ZrSeTe [C2/m, monoclinic] by HSE06 => electronic DOS in a window of about ±0.2 eV centered on the Fermi energy 0.076 states/eV per atom
NiPt2Ge2 [P4/mbm, tetragonal], at a pressure of 5 GPa by LDA => electronic DOS in a window of about ±0.2 eV centered on the Fermi energy 0.257 states/eV per atom
WNi7 [P-6m2, hexagonal], uniaxial [1-100] strain of +3% by LDA => electronic DOS in a window of about ±0.2 eV centered on the Fermi energy 1.055 states/eV per atom
AgScPt2Ga2 [P-3m1] by LDA => electronic DOS in a window of about ±0.2 eV centered on the Fermi energy 0.386 states/eV per atom